Formula	Space group	Method	Remark	Energy of mixing from Sr and Li in the Fm-3m structure [meV/atom]
Sr3Li	Pm-3m	WC	doubtful: it includes the strain energy of another functional's geometry	65.63